* In5GaP4Sb2 [#8], Mg_In center (site 2 of 5), 1 in 15: MS-PBEl (remark: doubtful: it includes the strain energy of another functional's geometry) substitution energy E_sub -0.17 eV
* Y8P3S4 [#12]: r2SCAN near-Fermi-level density of states (DOS, window half-width ≈ 0.4 eV) 0.351 states/eV per atom
* Nb14WFe [P4/mmm], neutral Fe-on-Nb antisite (site 1 of 5), 32-atom cell: PBEsol near-Fermi-level density of states (DOS, window half-width ≈ 0.4 eV) 1.076 states/eV per atom
* SrPdSn [#189]: LDA near-Fermi-level density of states (DOS, window half-width ≈ 0.4 eV) 0.500 states/eV per atom
* Si8C5Ge3 [#8], P_Ge center (site 1 of 3), 1 in 6: PBEsol (remark: doubtful: it relaxed to a cell whose proportions differ from the given one's by over 8%) near-Fermi-level density of states (DOS, window half-width ≈ 0.4 eV) 0.165 states/eV per atom
* SnHfSe3 [#2]: EV93 theoretical E_LUMO − E_HOMO 0.176 eV
* YBiO4(010) surface [#15], 11.0 Å film: r²SCAN+D3(BJ) γ_surf 1.62 J/m^2
* AgPt3Au4Al8 [#1]: r2SCAN average volume per atom 16.6 Å^3/atom
* ZrMnPt2, (100) film, about 8 Å thick, with Ti for the outermost Mn: r2SCAN theoretical band gap Eg 0.00 eV
* Ti2Cu3 [#139]: r²SCAN+D3(BJ)-ATM net magnetic moment μ 0.27 μB per atom
* AgCu2TiS4 [#121], Br_S center, 1 in 16: r²SCAN+SOC near-Fermi-level density of states (DOS, window half-width ≈ 0.4 eV) 0.603 states/eV per atom
* Ti3Ni3GeSi2 [#189]: MACE-MPA-0 (machine-learned potential) G_Hill 71.46 GPa, isotropic Young's modulus in the Voigt–Reuss–Hill (VRH) scheme 184.9 GPa, c11 216.7 GPa, c12 87.52 GPa, c13 131.7 GPa, c33 218.3 GPa
* ZrAuGa(11-20) surface [#186], 4.4 Å film: r2SCAN (remark: doubtful) near-Fermi-level density of states (DOS, window half-width ≈ 0.2 eV) 0.795 states/eV per atom
* HNiOCl(010) surface [#160], 9.7 Å film: HISS ionization potential 8.25 eV
* SmCoSb2 [P4/nmm], (100) surface, 4.3 Å film: vdW-DF2 theoretical band gap Eg 0.00 eV
* PdAuSn [#107]: HSE06 near-Fermi-level density of states (DOS, window half-width ≈ 0.2 eV) 0.294 states/eV per atom, average band velocity magnitude at EF 10.91 10⁵ m/s
* CsFeF4 [#129], Ba_Cs center (site 2 of 2), 1 in 4: r2SCAN (remark: not the ground state; doubtful: two programs disagree under PBEsol) substitution energy E_sub -3.32 eV
* Ti3Rh4Au [#166]: r²SCAN+SOC near-Fermi-level density of states (DOS, window half-width ≈ 0.4 eV) 0.712 states/eV per atom
* SnGeIn4Te8 [#12], sheet, 2 layers: optB88-vdW electron affinity (EA) 5.04 eV
* chalcopyrite CuGaTe2, Cr_Cu center, 1 in 10: PBEsol net magnetic moment of the simulation cell (spin only) 5 Bohr magnetons, maximum atom-resolved spin moment 3.859 Bohr magnetons
* Co2WSi2(100) surface [#139], 3.5 Å film: PBEsol+SOC (remark: doubtful) vacuum work function 4.77 eV
* Sr4PbS5(110) surface [#87], 13.3 Å film: HSE06 nearest-neighbor distance averaged over all atoms 2.880 angstrom, film thickness (nucleus to nucleus) 12.12 angstrom, shortest interatomic contact 2.810 angstrom
* CaPd2Sn [Pmmn], (100) surface, 11.4 Å film: LDA (remark: doubtful: it includes the strain energy of another functional's geometry) γ_surf 1.15 J/m^2
* La2OS2 [Cmc21], (010) surface, 22.9 Å film: PBEsol+D3 ionization potential 4.43 eV